Calculated properties

HSE06 gives a neutral O vacancy (site 3 of 6) in MgZnSn3O8 (Cm) (26-atom cell) a mean outward shift of the defect site's first shell of neighbours of -0.049 Å and a largest shift of a host atom of 0.171 Å.
r²SCAN predicts that the neutral V_Pd defect (site 1 of 5) in ZrPd₁₂Bi₃ (P4/mmm) (32 atoms/cell) has a mean outward shift of the defect site's first shell of neighbours of -0.041 Å and a largest shift of a host atom of 0.063 Å.
r²SCAN predicts that a neutral Y vacancy in YRh2Sn (P63/mmc) (32-atom cell) has a mean outward shift of the defect site's first shell of neighbours of -0.050 Å and a largest shift of a host atom of 0.196 Å.
r²SCAN predicts that the neutral V_O defect (next to 1 Si and 3 Zn) in MgZn₃Si₂O₈ (Imm2) (28 atoms/cell) has a mean outward shift of the defect site's first shell of neighbours of -0.167 Å and a largest shift of a host atom of 0.410 Å.
r²SCAN predicts that the neutral V_Mg defect (next to 12 Mg) in Mg₇Al (I4/mmm) (40 atoms/cell) has a mean outward shift of the defect site's first shell of neighbours of -0.024 Å and a largest shift of a host atom of 0.085 Å.
r²SCAN gives the neutral V_Ag defect in SrLa₂Ag₂Al₇ (C2/m) (36 atoms/cell) a mean outward shift of the defect site's first shell of neighbours of -0.029 Å and a largest shift of a host atom of 0.081 Å.
r²SCAN predicts that a neutral Cu vacancy (4-fold site) in La2PdCu3Al4 (P-4m2) (40-atom cell) has a mean outward shift of the defect site's first shell of neighbours of -0.475 Å and a largest shift of a host atom of 0.506 Å.
HSE06 gives a neutral O vacancy (site 1 of 5) in Ba2NiTe4O10Cl2 (P-1) (38-atom cell) a mean outward shift of the defect site's first shell of neighbours of -0.263 Å and a largest shift of a host atom of 0.389 Å.
r²SCAN gives the neutral V_Ag defect (next to 10 Ag and 2 Cr) in CrAg₈ (I4/mmm) (27 atoms/cell) a mean outward shift of the defect site's first shell of neighbours of -0.031 Å and a largest shift of a host atom of 0.047 Å.
r²SCAN gives a neutral Zn vacancy (site 2 of 4) in MgCoZn12 (C2/m) (28-atom cell) a mean outward shift of the defect site's first shell of neighbours of -0.092 Å and a largest shift of a host atom of 0.410 Å.
r²SCAN+D3(BJ) gives the neutral Ga_In defect (site 1 of 2) in In₂Ga₆Se₇S (P3m1) (48 atoms/cell) a mean outward shift of the defect site's first shell of neighbours of -0.149 Å and a largest shift of a host atom of 0.177 Å.
r²SCAN predicts that the neutral V_As defect (3-fold site) in AlB₃P₂As₂ (P3m1) (32 atoms/cell) has a mean outward shift of the defect site's first shell of neighbours of 0.857 Å and a largest shift of a host atom of 0.866 Å.
HSE06 gives a neutral Ga vacancy (site 3 of 3) in Ga3AlN4 (R3m) (32-atom cell) a mean outward shift of the defect site's first shell of neighbours of 0.199 Å and a largest shift of a host atom of 0.254 Å.
r²SCAN predicts that the neutral V_Pt defect (site 1 of 2) in Ba₂Pt₃ (C2/c) (30 atoms/cell) has a mean outward shift of the defect site's first shell of neighbours of 0.054 Å and a largest shift of a host atom of 0.113 Å.
r²SCAN gives a neutral Ta vacancy in Sr2TaNbO6 (P4/mmm) (40-atom cell) a mean outward shift of the defect site's first shell of neighbours of 0.141 Å and a largest shift of a host atom of 0.345 Å.
r²SCAN predicts that the neutral V_Pd defect (12-fold site) in Pd₇BiAs₂ (Fmmm) (30 atoms/cell) has a mean outward shift of the defect site's first shell of neighbours of -0.021 Å and a largest shift of a host atom of 0.087 Å.